Computed values

Zn3Se2Te (space group P3m1, trigonal) was studied in r2SCAN-L, where its mh* (harmonic average over directions) equals 0.312 m_0. Within mBEEF, CaBeSe2 (space group Cm) (remark: doubtful) is found to have a mh* (harmonic average over directions) of 1.311 m_0. Within PBEsol, La2YLuO6 (space group P-6m2) is found to have a mh* (harmonic average over directions) of 1.645 m_0, a Hill-averaged shear modulus GH of 38.03 GPa, a polycrystalline Young's modulus (Hill) of 102.1 GPa, a stiffness matrix element C11 of 140.7 GPa, a stiffness matrix element C12 of 92.04 GPa and a stiffness matrix element C13 of 52.93 GPa. LaAgSeS (space group P3m1, trigonal) was studied in rMS-RPBEl, where its mh* (harmonic average over directions) equals 0.679 m_0.